SiO₂/4H-SiC (polar faces), C atom (bonded to 3 C at 1.55 to 1.56 Å; 0.5 Å from the defect's centre; 1.5 Å into the 4H-SiC from the interface at the C face (000-1) of 4H-SiC) at a Si vacancy (charge +1; spin moment 1 μB; 1.4 Å into the 4H-SiC from the interface at the C face (000-1) of 4H-SiC) in a stack
functional: HSE
remark: one small model of the interface; atoms move off their sites
IAO atomic charge of carbon in the electronic ground state: -0.03 e